Computed values

Formula, System, Method, Distance between the central Si and the leaving F [Å], Magnitude of the imaginary frequency ν‡ [cm⁻¹]
second transition state in the aqueous cleavage of the Si-F bond of Si(OH)3-F by water, "6 further explicit waters, in pure water, associative path; at this point: H transfer", B3LYP-D4/C-PCM, 1.730, 528